First-principles data

r²SCAN predicts that an O atom (neighbours Ga at 1.83 Å (which has 4 O), Zn at 1.97 Å (3 O), In at 2.13 Å (5 O); 3.14 Å from the defect) at an O vacancy (charge +1; the missing O was bonded to 1 In, 1 Ga and 1 Zn; nearest metals Ga at 1.5 Å, Zn at 2.0 Å, In at 2.4 Å, Zn at 3.0 Å and In at 3.6 Å) in low-density amorphous InGaZnO4 (5.24 g/cm³) (remark: not checked against measurements; a learned potential made the glass; this form is never the stable one in HSE06) has an isotropic ¹⁷O hyperfine constant a_iso of -59.2 MHz, a ¹⁷O hyperfine tensor eigenvalue closest to zero of -46.3 MHz, an intermediate-magnitude ¹⁷O A-tensor principal component of -46.5 MHz and a principal ¹⁷O hyperfine coupling constant of largest magnitude of -84.8 MHz. r²SCAN gives an O atom (neighbours Ga at 1.86 Å (which has 4 O), Ga at 1.88 Å (3 O), Zn at 1.96 Å (4 O); 3.07 Å from the defect) at an O vacancy (charge +1; the missing O was bonded to 2 Ga and 1 Zn; nearest metals Ga at 1.8 Å, Zn at 2.5 Å, Ga at 2.7 Å, Zn at 3.6 Å and Ga at 3.7 Å) in amorphous Ga-Zn oxide (Ga:Zn = 1:1) (remark: not checked against measurements; a learned potential made the glass; this form is never the stable one in HSE06) an isotropic ¹⁷O hyperfine constant a_iso of -70.0 MHz, a ¹⁷O hyperfine tensor eigenvalue closest to zero of -58.7 MHz, an intermediate-magnitude ¹⁷O A-tensor principal component of -59.1 MHz and a principal ¹⁷O hyperfine coupling constant of largest magnitude of -92.1 MHz. HSE06 on r2SCAN geometries gives an O atom (neighbours Ga at 1.84 Å (which has 4 O), In at 2.06 Å (4 O), In at 2.27 Å (6 O); H at 2.05 Å; 2.05 Å from the defect) at interstitial H (charge 0; as H on metal; nearest metals In at 1.9 Å, Ga at 2.3 Å, In at 2.5 Å, Ga at 2.9 Å and In at 3.1 Å) in amorphous In-Ga-O with In:Ga = 1:1 (remark: a learned potential made the glass; the structure isn't a minimum in HSE06; this form is never the stable one in HSE06) an isotropic ¹⁷O hyperfine constant a_iso of -29.7 MHz, a ¹⁷O hyperfine tensor eigenvalue closest to zero of -4.7 MHz, an intermediate-magnitude ¹⁷O A-tensor principal component of -5.6 MHz and a principal ¹⁷O hyperfine coupling constant of largest magnitude of -78.9 MHz. r²SCAN predicts that an O atom (neighbours Ga at 1.84 Å (which has 4 O), Ga at 1.84 Å (4 O), Zn at 1.96 Å (3 O); 3.66 Å from the defect) at an O vacancy holding one H (charge 0; as H on metal; the missing O was bonded to 4 Zn; nearest metals Zn at 2.0 Å, Zn at 2.0 Å, Zn at 2.0 Å, Zn at 2.2 Å and Zn at 3.2 Å) in amorphous mixed oxide of indium, gallium and zinc in the atomic proportions 1:3:6 (remark: not checked against measurements; a learned potential made the glass; it may ionize in a larger cell; this form is never the stable one in HSE06) has an isotropic ¹⁷O hyperfine constant a_iso of -48.2 MHz, a ¹⁷O hyperfine tensor eigenvalue closest to zero of -41.5 MHz, an intermediate-magnitude ¹⁷O A-tensor principal component of -41.5 MHz and a principal ¹⁷O hyperfine coupling constant of largest magnitude of -61.7 MHz. HSE06 on r2SCAN geometries predicts that an O atom (neighbours Ga at 1.81 Å (which has 4 O), Zn at 1.94 Å (4 O), In at 2.27 Å (5 O); 2.98 Å from the defect) at an O vacancy (charge +1; the missing O was bonded to 4 In; nearest metals In at 2.0 Å, In at 2.0 Å, In at 2.3 Å, In at 3.6 Å and In at 3.7 Å) in amorphous In-Ga-Zn oxide (In:Ga:Zn = 5:1:3) (remark: not checked against measurements; a learned potential made the glass; it may ionize in a larger cell; this form is never the stable one in HSE06) has an isotropic ¹⁷O hyperfine constant a_iso of -52.7 MHz, a ¹⁷O hyperfine tensor eigenvalue closest to zero of -44.1 MHz, an intermediate-magnitude ¹⁷O A-tensor principal component of -44.4 MHz and a principal ¹⁷O hyperfine coupling constant of largest magnitude of -69.6 MHz. r²SCAN predicts that an O atom (neighbours Ga at 1.84 Å (which has 4 O), Ga at 1.95 Å (4 O), Ga at 2.06 Å (5 O); 3.09 Å from the defect) at an O vacancy holding one H (charge 0; as H on metal; the missing O was bonded to 3 Ga; nearest metals Ga at 1.6 Å, Ga at 2.0 Å, Ga at 2.1 Å, Ga at 3.3 Å and Ga at 3.4 Å) in amorphous Ga2O3 (a-Ga2O3) (remark: not checked against measurements; a learned potential made the glass; this form is never the stable one in HSE06) has an isotropic ¹⁷O hyperfine constant a_iso of -54.6 MHz, a ¹⁷O hyperfine tensor eigenvalue closest to zero of -46.6 MHz, an intermediate-magnitude ¹⁷O A-tensor principal component of -46.9 MHz and a principal ¹⁷O hyperfine coupling constant of largest magnitude of -70.3 MHz. HSE06 on r2SCAN geometries predicts that an O atom (neighbours Ga at 1.83 Å (which has 3 O), Zn at 1.88 Å (4 O), In at 2.08 Å (5 O); 3.28 Å from the defect) at an O vacancy (charge +1; the missing O was bonded to 2 Ga and 1 Zn; nearest metals Zn at 1.8 Å, Ga at 1.9 Å, Ga at 2.3 Å, Ga at 2.9 Å and Ga at 3.6 Å) in amorphous mixed oxide of indium, gallium and zinc in the atomic proportions 1:2:1 (remark: not checked against measurements; a learned potential made the glass; this form is never the stable one in HSE06) has an isotropic ¹⁷O hyperfine constant a_iso of -60.4 MHz, a ¹⁷O hyperfine tensor eigenvalue closest to zero of -51.4 MHz, an intermediate-magnitude ¹⁷O A-tensor principal component of -52.0 MHz and a principal ¹⁷O hyperfine coupling constant of largest magnitude of -77.8 MHz. LAK on r2SCAN geometries gives an O atom (neighbours Ga at 1.91 Å (which has 4 O), In at 2.18 Å (5 O), In at 2.27 Å (6 O), In at 2.42 Å (4 O); 3.4 Å from the defect) at an O vacancy (charge +1; the missing O was bonded to 1 In and 2 Ga; nearest metals In at 2.1 Å, Ga at 2.3 Å, Ga at 2.4 Å, In at 3.1 Å and Ga at 3.5 Å) in amorphous In-Ga-O with In:Ga = 1:2 (remark: not checked against measurements; a learned potential made the glass; this form is never the stable one in HSE06) an isotropic ¹⁷O hyperfine constant a_iso of -69.0 MHz, a ¹⁷O hyperfine tensor eigenvalue closest to zero of -59.2 MHz, an intermediate-magnitude ¹⁷O A-tensor principal component of -59.3 MHz and a principal ¹⁷O hyperfine coupling constant of largest magnitude of -88.4 MHz. r²SCAN gives an O atom (neighbours Zn at 1.99 Å (which has 5 O), In at 2.15 Å (6 O), In at 2.16 Å (5 O); 3.19 Å from the defect) at an O vacancy holding one H (charge 0; as H on metal; the missing O was bonded to 1 In, 1 Ga and 2 Zn; nearest metals In at 2.0 Å, In at 2.0 Å, Zn at 2.1 Å, Ga at 2.6 Å and Zn at 3.3 Å) in amorphous In-Ga-Zn oxide (In:Ga:Zn = 1:1:2) (remark: not checked against measurements; a learned potential made the glass; it may ionize in a larger cell; this form is never the stable one in HSE06) an isotropic ¹⁷O hyperfine constant a_iso of -44.2 MHz, a ¹⁷O hyperfine tensor eigenvalue closest to zero of -37.3 MHz, an intermediate-magnitude ¹⁷O A-tensor principal component of -37.4 MHz and a principal ¹⁷O hyperfine coupling constant of largest magnitude of -57.9 MHz. HSE06 on r2SCAN geometries gives an O atom (neighbours Ga at 1.85 Å (which has 4 O), Zn at 1.93 Å (4 O), Zn at 1.95 Å (3 O); 3.22 Å from the defect) at an O vacancy (charge +1; the missing O was bonded to 4 Zn; nearest metals Zn at 1.8 Å, Zn at 1.9 Å, Zn at 2.0 Å, Zn at 2.3 Å and Ga at 3.5 Å) in amorphous mixed oxide of indium, gallium and zinc in the atomic proportions 1:1:4 (remark: not checked against measurements; a learned potential made the glass; this form is never the stable one in HSE06) an isotropic ¹⁷O hyperfine constant a_iso of -14.8 MHz, a ¹⁷O hyperfine tensor eigenvalue closest to zero of -5.2 MHz, an intermediate-magnitude ¹⁷O A-tensor principal component of -5.3 MHz and a principal ¹⁷O hyperfine coupling constant of largest magnitude of -33.8 MHz. LAK on r2SCAN geometries gives an O atom (neighbours Ga at 1.93 Å (which has 5 O), Ga at 1.97 Å (4 O), Ga at 1.97 Å (5 O), Zn at 2.09 Å (4 O); 3.61 Å from the defect) at an O vacancy holding one H (charge 0; as H on metal; the missing O was bonded to 1 In, 2 Ga and 1 Zn; nearest metals Ga at 1.8 Å, Zn at 2.1 Å, In at 2.3 Å, Ga at 2.5 Å and Ga at 3.5 Å) in amorphous In-Ga-Zn oxide (In:Ga:Zn = 1:4:1) (remark: not checked against measurements; a learned potential made the glass; it may ionize in a larger cell; this form is never the stable one in HSE06) an isotropic ¹⁷O hyperfine constant a_iso of -99.0 MHz, a ¹⁷O hyperfine tensor eigenvalue closest to zero of -90.0 MHz, an intermediate-magnitude ¹⁷O A-tensor principal component of -90.0 MHz and a principal ¹⁷O hyperfine coupling constant of largest magnitude of -117 MHz. LAK on r2SCAN geometries gives an O atom (neighbours Ga at 1.87 Å (which has 3 O), Ga at 1.87 Å (4 O), Zn at 1.93 Å (4 O); 3.17 Å from the defect) at an O vacancy (charge +1; the missing O was bonded to 1 In, 1 Ga and 1 Zn; nearest metals Ga at 1.9 Å, Zn at 2.5 Å, In at 2.6 Å, In at 3.1 Å and Ga at 3.4 Å) in amorphous mixed oxide of indium, gallium and zinc in the atomic proportions 3:2:1 (remark: not checked against measurements; a learned potential made the glass; it may ionize in a larger cell; this form is never the stable one in HSE06) an isotropic ¹⁷O hyperfine constant a_iso of -59.0 MHz, a ¹⁷O hyperfine tensor eigenvalue closest to zero of -49.9 MHz, an intermediate-magnitude ¹⁷O A-tensor principal component of -49.9 MHz and a principal ¹⁷O hyperfine coupling constant of largest magnitude of -77.1 MHz. HSE06 on r2SCAN geometries predicts that an O atom (neighbours Ga at 1.82 Å (which has 4 O), Ga at 1.84 Å (3 O), Zn at 2.03 Å (4 O); 3.14 Å from the defect) at an O vacancy holding one H (charge 0; as H on metal; the missing O was bonded to 3 Ga; nearest metals Ga at 1.6 Å, Ga at 1.9 Å, Ga at 2.1 Å, Ga at 3.6 Å and Ga at 3.6 Å) in amorphous Ga-Zn-O with Ga:Zn = 2:1 (remark: not checked against measurements; a learned potential made the glass; this form is never the stable one in HSE06) has an isotropic ¹⁷O hyperfine constant a_iso of -27.5 MHz, a ¹⁷O hyperfine tensor eigenvalue closest to zero of -17.8 MHz, an intermediate-magnitude ¹⁷O A-tensor principal component of -18.3 MHz and a principal ¹⁷O hyperfine coupling constant of largest magnitude of -46.4 MHz. r²SCAN predicts that an O atom (neighbours Ga at 1.85 Å (which has 3 O), Zn at 2.04 Å (4 O), Ga at 2.09 Å (5 O), In at 2.21 Å (5 O); 2.8 Å from the defect) at an O vacancy (charge +1; the missing O was bonded to 1 In, 1 Ga and 2 Zn; nearest metals Ga at 1.7 Å, Zn at 2.3 Å, In at 2.4 Å, Zn at 2.5 Å and Zn at 3.3 Å) in amorphous mixed oxide of indium, gallium and zinc in the atomic proportions 4:1:1 (remark: not checked against measurements; a learned potential made the glass; it may ionize in a larger cell; this form is never the stable one in HSE06) has an isotropic ¹⁷O hyperfine constant a_iso of -44.7 MHz, a ¹⁷O hyperfine tensor eigenvalue closest to zero of -35.6 MHz, an intermediate-magnitude ¹⁷O A-tensor principal component of -35.7 MHz and a principal ¹⁷O hyperfine coupling constant of largest magnitude of -62.7 MHz. HSE06 on r2SCAN geometries predicts that an O atom (neighbours Ga at 1.92 Å (which has 4 O), Zn at 2.00 Å (4 O), In at 2.17 Å (4 O), Zn at 2.19 Å (4 O); 3.05 Å from the defect) at an O vacancy (charge +1; the missing O was bonded to 2 In and 1 Ga; nearest metals In at 1.6 Å, In at 2.3 Å, Ga at 2.8 Å, Zn at 3.3 Å and Ga at 3.4 Å) in amorphous mixed oxide of indium, gallium and zinc in the atomic proportions 1:3:2 (remark: not checked against measurements; a learned potential made the glass; this form is never the stable one in HSE06) has an isotropic ¹⁷O hyperfine constant a_iso of -39.6 MHz, a ¹⁷O hyperfine tensor eigenvalue closest to zero of -32.8 MHz, an intermediate-magnitude ¹⁷O A-tensor principal component of -33.0 MHz and a principal ¹⁷O hyperfine coupling constant of largest magnitude of -52.8 MHz. LAK on r2SCAN geometries gives an O atom (neighbours Zn at 1.93 Å (which has 4 O), In at 2.09 Å (5 O), In at 2.23 Å (6 O); H at 2.02 Å; 2.02 Å from the defect) with the most spin in its sphere at interstitial H (charge 0; as H on metal; nearest metals Zn at 1.8 Å, Ga at 2.2 Å, In at 2.5 Å, Ga at 3.2 Å and Ga at 3.4 Å) in amorphous In-Ga-Zn oxide (In:Ga:Zn = 2:3:1) (remark: a learned potential made the glass; the structure isn't a minimum in HSE06; this form is never the stable one in HSE06) an isotropic ¹⁷O hyperfine constant a_iso of -93.0 MHz, a ¹⁷O hyperfine tensor eigenvalue closest to zero of -38.0 MHz, an intermediate-magnitude ¹⁷O A-tensor principal component of -41.0 MHz and a principal ¹⁷O hyperfine coupling constant of largest magnitude of -200 MHz. LAK on r2SCAN geometries predicts that an O atom (neighbours Zn at 2.04 Å (which has 5 O), In at 2.06 Å (4 O), In at 2.09 Å (6 O); 2.65 Å from the defect) at an O vacancy (charge +1; the missing O was bonded to 1 In, 1 Ga and 2 Zn; nearest metals Ga at 1.8 Å, In at 2.0 Å, Zn at 2.6 Å, Zn at 2.8 Å and Zn at 2.9 Å) in amorphous mixed oxide of indium, gallium and zinc in the atomic proportions 3:1:2 (remark: not checked against measurements; a learned potential made the glass; the structure isn't a minimum in HSE06; this form is never the stable one in HSE06) has an isotropic ¹⁷O hyperfine constant a_iso of -69.0 MHz, a ¹⁷O hyperfine tensor eigenvalue closest to zero of -49.0 MHz, an intermediate-magnitude ¹⁷O A-tensor principal component of -51.0 MHz and a principal ¹⁷O hyperfine coupling constant of largest magnitude of -107 MHz. LAK on r2SCAN geometries gives an O atom (neighbours Ga at 1.84 Å (which has 4 O), Ga at 1.86 Å (4 O), Zn at 2.00 Å (4 O); H at 2.29 Å; 2.3 Å from the defect) at interstitial H (charge 0; as H on metal; nearest metals Zn at 1.9 Å, Ga at 2.2 Å, Ga at 2.8 Å, Ga at 2.9 Å and Ga at 3.0 Å) in amorphous Ga-Zn-O with Ga:Zn = 5:1 (remark: a learned potential made the glass; this form is never the stable one in HSE06) an isotropic ¹⁷O hyperfine constant a_iso of -58.1 MHz, a ¹⁷O hyperfine tensor eigenvalue closest to zero of -42.9 MHz, an intermediate-magnitude ¹⁷O A-tensor principal component of -43.1 MHz and a principal ¹⁷O hyperfine coupling constant of largest magnitude of -88.3 MHz. LAK on r2SCAN geometries predicts that an O atom (neighbours Ga at 1.87 Å (which has 5 O), Zn at 1.92 Å (4 O), Zn at 1.98 Å (5 O); 3.32 Å from the defect) at an O vacancy (charge +1; the missing O was bonded to 1 In and 3 Zn; nearest metals In at 2.2 Å, Zn at 2.2 Å, Zn at 2.3 Å, Zn at 2.5 Å and Zn at 3.7 Å) in amorphous In-Ga-Zn oxide (In:Ga:Zn = 2:1:2) (remark: not checked against measurements; a learned potential made the glass; it may ionize in a larger cell; this form is never the stable one in HSE06) has an isotropic ¹⁷O hyperfine constant a_iso of -47.5 MHz, a ¹⁷O hyperfine tensor eigenvalue closest to zero of -41.6 MHz, an intermediate-magnitude ¹⁷O A-tensor principal component of -41.8 MHz and a principal ¹⁷O hyperfine coupling constant of largest magnitude of -59.0 MHz. LAK on r2SCAN geometries predicts that an O atom (neighbours Zn at 1.94 Å (which has 4 O), Zn at 1.99 Å (4 O), Zn at 2.00 Å (4 O), Ga at 2.09 Å (5 O); 2.42 Å from the defect) at interstitial H (charge 0; as H on metal; nearest metals Zn at 1.7 Å, Zn at 1.7 Å, Zn at 2.4 Å, Ga at 3.0 Å and Ga at 3.3 Å) in amorphous Ga-Zn-O with Ga:Zn = 1:5 (remark: a learned potential made the glass; this form is never the stable one in HSE06) has an isotropic ¹⁷O hyperfine constant a_iso of -28.1 MHz, a ¹⁷O hyperfine tensor eigenvalue closest to zero of -8.7 MHz, an intermediate-magnitude ¹⁷O A-tensor principal component of -8.9 MHz and a principal ¹⁷O hyperfine coupling constant of largest magnitude of -66.6 MHz. r²SCAN gives an O atom (neighbours Ga at 1.87 Å (which has 3 O), Zn at 2.07 Å (5 O), In at 2.12 Å (6 O), In at 2.31 Å (6 O); 3.12 Å from the defect) at an O vacancy (charge +1; the missing O was bonded to 1 In, 1 Ga and 1 Zn; nearest metals Ga at 1.9 Å, Zn at 2.3 Å, In at 2.6 Å, Zn at 3.0 Å and In at 3.5 Å) in amorphous mixed oxide of indium, gallium and zinc in the atomic proportions 4:2:3 (remark: not checked against measurements; a learned potential made the glass; it may ionize in a larger cell; this form is never the stable one in HSE06) an isotropic ¹⁷O hyperfine constant a_iso of -44.6 MHz, a ¹⁷O hyperfine tensor eigenvalue closest to zero of -34.9 MHz, an intermediate-magnitude ¹⁷O A-tensor principal component of -35.3 MHz and a principal ¹⁷O hyperfine coupling constant of largest magnitude of -63.6 MHz. r²SCAN gives an O atom (neighbours Zn at 1.99 Å (which has 4 O), In at 2.09 Å (4 O), In at 2.19 Å (5 O), Zn at 2.24 Å (5 O); 2.83 Å from the defect) at an O vacancy (charge +1; the missing O was bonded to 2 In, 1 Ga and 1 Zn; nearest metals Ga at 1.8 Å, In at 2.0 Å, Zn at 2.4 Å, In at 2.7 Å and In at 3.6 Å) in amorphous In-Ga-Zn oxide (In:Ga:Zn = 5:1:6) (remark: not checked against measurements; a learned potential made the glass; this form is never the stable one in HSE06) an isotropic ¹⁷O hyperfine constant a_iso of -26.7 MHz, a ¹⁷O hyperfine tensor eigenvalue closest to zero of -16.3 MHz, an intermediate-magnitude ¹⁷O A-tensor principal component of -16.4 MHz and a principal ¹⁷O hyperfine coupling constant of largest magnitude of -47.3 MHz. r²SCAN predicts that an O atom (neighbours Ga at 1.87 Å (which has 3 O), Zn at 1.94 Å (4 O), Zn at 1.98 Å (4 O), Zn at 2.21 Å (4 O); 3.04 Å from the defect) at an O vacancy (charge +1; the missing O was bonded to 2 Ga and 1 Zn; nearest metals Ga at 1.7 Å, Zn at 1.9 Å, Zn at 2.5 Å, Ga at 3.2 Å and Zn at 3.6 Å) in amorphous Ga-Zn-O with Ga:Zn = 1:2 (remark: not checked against measurements; a learned potential made the glass; this form is never the stable one in HSE06) has an isotropic ¹⁷O hyperfine constant a_iso of -41.0 MHz, a ¹⁷O hyperfine tensor eigenvalue closest to zero of -30.6 MHz, an intermediate-magnitude ¹⁷O A-tensor principal component of -30.8 MHz and a principal ¹⁷O hyperfine coupling constant of largest magnitude of -61.5 MHz.